Calculated properties

Within r²SCAN+rVV10, a monoclinic Co8Pt3(100) slab (C2/m) (slab thickness = 3.9 Å) is found to have a net magnetic moment μ of 1.59 Bohr magnetons per atom. Within DFT (LDA), a neutral Ag-on-Y antisite (site 2 of 2) in Y3AgGa12 (P4/mmm) (32-atom cell, from the pure elements) (remark: doubtful: it includes the strain energy of another functional's geometry) is found to have an E_form of 3.12 eV. Cl substituting for Se in trigonal Hf6FeSe2 (P31m) (1 in every 6 substituted) was studied in DFT-PBEsol, where its average DOS within approximately ±0.4 eV of the Fermi level equals 0.700 states/eV per atom. A (11-20) slab of Zr2WVC4 (slab thickness of about 8 Å) was studied in DFT-HSE06, where its calculated E_gap equals 0.00 eV. Within DFT (LDA), a 2D form of monoclinic NbOBr2 (C2) (2-layer slab) is found to have a VBM depth below vacuum of 5.84 eV. A neutral Ba interstitial in BaSr3Pd (I4mm) (25-atom cell) was studied in HISS, where its average DOS within approximately ±0.4 eV of the Fermi level equals 0.720 states/eV per atom. GeSi7C7Sn (Pmm2) was studied in DFT-PBEsol, where its average DOS within approximately ±0.4 eV of the Fermi level equals 0.087 states/eV per atom. a monoclinic La3NPBi(110) slab (P21/m) (slab thickness = 7.7 Å) was studied in r²SCAN+D3(BJ)-ATM+SOC, where its conduction band minimum below the vacuum level equals 2.82 eV.